Simulation summary

Within r2SCAN+rVV10, trigonal Cs2LaLuS4 (space group P-3m1, trigonal) is found to have a formation energy of -2.13 eV per atom.

Within r2SCAN, CrRu3Al2 (space group Cmmm) is found to have a formation energy of -0.50 eV per atom.

triclinic ScZr3Sn (space group P-1, triclinic) was studied in r2SCAN, where its formation energy equals -0.27 eV per atom.

Within r2SCAN, CaYZnGa (space group F-43m) is found to have a formation energy of -0.47 eV per atom.

Within r2SCAN, orthorhombic CrAl3 (space group Pmmn, orthorhombic) is found to have a formation energy of -0.18 eV per atom. Measurements on CrAl3 (phase not stated) find a formation enthalpy of -12 kcal/mol, or -0.13 eV/atom (298 K).

trigonal BaTiP2S8 (space group P-3, trigonal) was studied in r2SCAN, where its formation energy equals -0.95 eV per atom.

RbHgSnTe3 (space group Cmcm) was studied in r2SCAN+rVV10, where its formation energy equals -0.49 eV per atom.

Within r2SCAN+U, Ba2Mn(AsO4)2 (space group P21/c) is found to have a formation energy of -2.35 eV per atom.

orthorhombic Mg3RhZn (space group Pmmn, orthorhombic) was studied in r2SCAN, where its formation energy equals -0.28 eV per atom.

Within r2SCAN, triclinic CsAg3F6 (space group P1, triclinic) is found to have a formation energy of -1.64 eV per atom.

trigonal KCuZrCl6 (space group P-31c, trigonal) was studied in r2SCAN+rVV10, where its formation energy equals -1.84 eV per atom.

Within r2SCAN, Pt2CuAl (space group P4/mmm) is found to have a formation energy of -0.75 eV per atom.

Within r2SCAN+rVV10, monoclinic C7H13BCl3NTi (space group P21, monoclinic) is found to have a formation energy of -0.45 eV per atom.

Within r2SCAN, orthorhombic VCr2Mn (space group Immm, orthorhombic) is found to have a formation energy of -0.08 eV per atom.

Sc5GeTe5 (space group C2/m) was studied in r2SCAN+rVV10, where its formation energy equals -1.35 eV per atom.

triclinic Hf2Mn17 (space group P1, triclinic) was studied in r2SCAN, where its formation energy equals 0.05 eV per atom.

CsMgPuTe3 (space group Cmcm) was studied in r2SCAN+rVV10, where its formation energy equals -1.34 eV per atom.

Within r2SCAN+U, Mn3FeCr2(PO4)6 (space group P1) is found to have a formation energy of -2.28 eV per atom.

Within r2SCAN, alpha-cristobalite BeF2 (space group P41212) is found to have a formation energy of -3.50 eV per atom. As measured, BeF2 (phase not stated) has a formation enthalpy of -1011 kJ/mol (298 K).

monoclinic C4H14Cl4CuN2 (space group P21/c, monoclinic) was studied in r2SCAN+rVV10, where its formation energy equals -0.47 eV per atom.

Within r2SCAN, Hf2ZrAl (space group P4/mmm) is found to have a formation energy of -0.26 eV per atom.

trigonal ordered Hf0.5Zr0.5As (space group P-3m1, trigonal) was studied in r2SCAN, where its formation energy equals -1.24 eV per atom.

Within r2SCAN, monoclinic Au3InGaSn (space group P21/m, monoclinic) is found to have a formation energy of -0.18 eV per atom.

Within r2SCAN, Tutton salt Rb2Zn(SO4)2·6H2O is found to have a formation energy of -1.39 eV per atom.